Computed values

Cu$_{6}$Al$_{5}$ (No. 35) by r²SCAN -> density 5.88 g/cm³, energy above competing phases 20 meV/atom, cohesive energy 3.97 eV/atom, states at Fermi level 0.18 per eV per atom
β-Gd$_{2}$B$_{4}$O$_{9}$(101) by r²SCAN -> surface energy 0.92 J/m2
FeTaO$_{4}$ (No. 109) by r²SCAN -> net magnetic moment 0.00 μB/atom
Ba2BiFeSe5 (Pnma) by r2SCAN+rVV10 -> formation energy -1.35 eV/atom
Y$_{3}$ReC$_{3}$ (No. 63) by r²SCAN (remark: the magnetic order is undecided) -> largest atomic moment 0.04 μB, magnetisation 0.05 T, size of the spin polarisation at Fermi level 2 %
HfIr$_{3}$(211) (No. 221) by r²SCAN -> work function 4.55 eV
hexagonal TmCo6Si4 (P-6m2) by r²SCAN (remark: 4f moments left out; the magnetic order is undecided) -> net magnetic moment 0.00 μB/atom
Hf$_{3}$Ge (No. 221) by r²SCAN -> formation energy -0.27 eV/atom